1. Ca₃TaN₃ (calcium tantalum nitride) (Cmcm, #63): rVV10 calculated band-gap energy 0.79 eV
2. BeGeN₂ (I-42d, #122), +1.6% biaxial strain in the (001) plane: DFT-LDA strain energy E_s 4.616 meV atom⁻¹, mean in-plane stress (negative in compression) 5.439 GPa
3. La2BiO2 (I4/mmm), +3.38% shear strain between [001] and [100]: PET-OMAD-S (machine-learned potential) strain energy E_s 1.196 meV atom⁻¹, shear stress σ_s 0.508 GPa
4. Pb₃S₂Se (P-3m1, #164): HSE06 hybrid DFT heat of formation -0.57 eV/atom